wurtzite GaN, N_i–B_Ga complex, charge 0, spin 1/2, about Cs symmetry, nucleus: Ga with 4 N at 1.91 to 2.01 Å, 2.41 Å from the atom with the most spin, mean of 2 alike; hybrid DFT (HSE06) (remark: the isotropic part lacks core polarization); Fermi contact term for ⁶⁹Ga 65.4 MHz; dipolar hyperfine coupling T(⁶⁹Ga) (A∥ = A_iso + 2T) 8.00 MHz